Formula; Space group; Case; Method; Remark; Result; experiment
Ac3 Al1 Mg1 S7; #173; -; DFT (r2SCAN); -; calculated band gap 3.0 eV; -
Pb1 S4 Sr3; #139; -; r2SCAN, averaged at 300 K; -; mean hole mass 0.30 mₑ; -
Br1 O1 Ti1; #59; -; DFT (r2SCAN); -; "least plasma energy over polarisations 0.24 eV; share of sunlight that a flat surface absorbs 61 %; plasmonic quality −ε1/ε2 at 633 nm 0.00; reflectance at 633 nm 48 %; transmittance of daylight through a film 10 nm thick 76 %; contrast of the reflectance between polarisations at 633 nm 54 points"; -
Ba2 Bi1 Lu1 O6; #148; -; a calculation of effective masses (r2SCAN on HSE06's structure, without spin-orbit coupling); -; "hole mass in the lightest direction 1.10 mₑ; hole mass in the heaviest direction 1.47 mₑ; holes' distance to the next band at their edge 0.09 eV; electrons' least distance to the next band, among the states near their edge 3.02 eV; holes' least distance to the next band, among the states near their edge 0.01 eV"; -
B4 Hf3 Sn2 Ti1; #156; -; DFT (PBEsol); -; net magnetic moment 0.0 μB per atom; -
Hf3 O9 Ra2 Sr1; #14; -; DFT (r2SCAN); -; formation energy -3.6 eV per atom; -
Cd2 Mg3; #127; -; DFT (r2SCAN); -; volume 22 Å³ per atom; -
O4 P1 Sc1; #63; -; DFT (r2SCAN); -; "density 3.29 g/cm³; energy above competing phases 60 meV/atom; cohesive energy 6.22 eV/atom"; O4 P1 Sc1 (tetragonal, I41/amd): density = 3.7 g/cm³
Cd1 I2; #166; -; r2SCAN+rVV10; -; static dielectric constant 10; Cd1 I2 (phase not stated): static permittivity = 5.4 (along c, infrared reflectivity)
F6 K3 Tl1; #201; -; r2SCAN, of the electrons alone, at long wavelengths; -; "refractive index 1.434; birefringence 0.000"; -
C1 O1 Th3; #156; -; DFT (r2SCAN); the magnetic order is undecided; net magnetic moment 0.1 μB per atom; -
As1 Cs1 O2; #12; -; r2SCAN+rVV10; -; calculated band gap 2.3 eV; -
Ge2 Y1; #63; -; DFT (r2SCAN); -; "density 6.02 g/cm³; states at Fermi level 0.399 per eV per atom"; -
BaMg2Sn2; P4/nmm; -; DFT (r2SCAN); -; volume 29 Å³ per atom; -
wurtz-kesterite Li2ZnSnS4; -; -; r2SCAN+rVV10; -; net magnetic moment 0.0 μB per atom; -
Nd8 O19 Se9 Ti8; #12; -; DFT (r2SCAN); without LO-TO splitting; highest zone-center phonon frequency 856 cm⁻¹; -
K16 O12 Si7; #218; -; DFT (r2SCAN); -; volume 20 Å³ per atom; -
Ca1 Pd2 Sn1; #225; wavelength: 633, thickness: 10; PBE, from the optical spectrum; -; plasma energy of the free electrons 6.17 eV; -
K1 Lu1 Te3 Zn1; #63; -; r2SCAN+rVV10; -; volume 32 Å³ per atom; -
Os2 Si1 Ti1; #225; -; DFT (r2SCAN); -; "density 14.02 g/cm³; energy above competing phases -73 meV/atom; cohesive energy 7.10 eV/atom; states at Fermi level 0.01 per eV per atom"; -
SbI3; Pnma; -; r2SCAN+D4; -; "density 4.81 g/cm³; energy above competing phases 40 meV/atom"; SbI3 (hexagonal, R-3): density = 4.85 g/cm³ (297 K)
Ba1 Ni2 Si2; #63; -; DFT (r2SCAN); -; "density 5.23 g/cm³; energy above competing phases -36 meV/atom; cohesive energy 4.73 eV/atom; states at Fermi level 0.31 per eV per atom"; -
Cu2 Lu1 S4 Y1; #156; -; DFT (r2SCAN); -; "density 5.44 g/cm³; energy above competing phases 4 meV/atom; cohesive energy 5.08 eV/atom"; -
La1 Ni2 P2; #139; -; DFT (PBEsol); -; "phonon-limited resistivity at 300 K along the best direction 17.49 μΩ cm; ratio of the highest to the lowest resistivity by direction 1.64; resistivity at 300 K of a square wire 8 nm wide 30.8 μΩ cm"; -